hybrid DFT (HSE06) gives monoclinic TaW3Mo4 [No. 10] a formation energy of -0.1 eV/atom.

hybrid DFT (HSE06) predicts that the rhombohedral BaCa2Mg2In2(11-20) surface [No. 166] (5.1 Å film) has a work function of 3.1 eV.

DFT (r2SCAN) predicts that orthorhombic MnFeGe [No. 62] has a net magnetic moment of 1.7 μB/atom.

HISS gives monoclinic Hf3V8Mo [No. 8] a density of states within about 0.4 eV of the Fermi level of 1.228 states/eV per atom.

HLE17 gives orthorhombic Ga2Al3As3Sb2 [No. 44] a calculated widest gap near the Fermi level of 0.917 eV and a calculated gap between filled and empty levels of 0.917 eV.

DFT (PBEsol) predicts that the monoclinic La3NOS2(110) surface [No. 12] (7.8 Å film) has an ionization energy of 3.8 eV.

DFT (PBEsol) predicts that tetragonal TaNb8 [No. 139] has an elastic constant C33 of 266.3 GPa, an elastic constant C44 of 20.84 GPa, a Poisson's ratio (Hill average) of 0.414, a longitudinal speed of sound in a polycrystal of 4.857 km/s, a transverse speed of sound in a polycrystal of 1.861 km/s and an elastic Debye temperature of 241.9 K.

hybrid DFT (HSE06) predicts that the cubic TiTaMoIr(110) surface [No. 216] (6.6 Å film) has a density of states within about 0.2 eV of the Fermi level of 0.527 states/eV per atom.

DFT (PBEsol) predicts that substitutional Cl on the B site in AlB2-type ScB2 (1 in 16) has a substitution energy of 2.7 eV.

DFT (PBEsol) predicts that substitutional Cu on the Si site in α-Pt2Si (1 in 8) (remark: doubtful: the cell's symmetry or starting geometry may have kept it from a lower structure) has a substitution energy of 1.7 eV.

rev-vdW-DF2 gives Ni6Cu2SnPb11 [Pm] (remark: doubtful: it includes the strain energy of another functional's geometry) a formation energy of 0.1 eV/atom.

MS-PBEl predicts that tetragonal YbPb [No. 123] (remark: doubtful) has a density of states within about 0.2 eV of the Fermi level of 0.389 states/eV per atom and a mean Fermi velocity of 9.846 10⁵ m/s.

HSE06+D3 gives monoclinic Hf2PtSe4Te2 [No. 8] a calculated band gap of 0.8 eV.

HISS gives the (100) surface of Mg2CdZn2Se5 [I-4m2] (4.1 Å film) a calculated band gap of 3.6 eV.

DFT (r2SCAN) gives cubic RbKNaSb [No. 216] a lattice constant a of 8.199 Å.

hybrid DFT (HSE06) gives a neutral Te antisite on the Zn site (site 4 of 6) in trigonal Zn6S3Se2Te [No. 156] (36-atom cell) a calculated widest gap near the Fermi level of 1.359 eV and a calculated gap between filled and empty levels of 1.359 eV.